First-principles data

1. (11-20) Co1 Rh3 Ru3 surface [R3m], 6.6 Å thin film: r²SCAN surface energy 2.65 J/m2
2. Ga2AlNAs2 [Cm], (010) surface, 7.5 Å film: mBEEF (remark: doubtful: it includes the strain energy of another functional's geometry) surface energy 0.56 J/m2
3. (11-20) Al1 C2 Ru1 Zr4 surface [P-6m2], 4.9 Å thin film: r2SCAN+SOC (remark: doubtful: it includes the strain energy of another functional's geometry) surface energy 2.16 J/m2
4. (100) cobalt phosphosulphide surface [Pca21], 8.0 Å thin film: HSE (remark: doubtful: it includes the strain energy of another functional's geometry) surface energy 1.43 J/m2
5. Na3AuO2 [P42/mnm], (100) surface, 9.7 Å film: HSE surface energy 0.54 J/m2
6. (110) Al1 Mo1 Ni2 surface [P4/mmm], 5.7 Å thin film: MACE-MPA-0 (machine-learned potential) surface energy 2.06 J/m2
7. (100) Cl2 Li1 surface [P-1], 14.0 Å thin film: GGA-PBEsol surface energy 0.13 J/m2
8. (110) Au1 Zn2 Zr1 surface [Fm-3m], 4.5 Å thin film: TM (remark: doubtful: it includes the strain energy of another functional's geometry) surface energy 1.51 J/m2
9. (100) Ge2 Mn1 surface [I4/mcm], 11.7 Å thin film: LDA (remark: doubtful: it includes the strain energy of another functional's geometry) surface energy 2.24 J/m2
10. (110) ordered Hg0.5Zn0.5S surface [Pmn21], 10.6 Å thin film: PET-MAD-S 1.6 (machine-learned potential) surface energy 0.55 J/m2
11. (100) N1 Ti1 Zr2 surface [Immm], 4.9 Å thin film: LDA (remark: doubtful: it includes the strain energy of another functional's geometry) surface energy 2.43 J/m2
12. BaHfAs2 [R-3m], (11-20) surface, 6.0 Å film: PET-OMat-S (machine-learned potential) surface energy 0.75 J/m2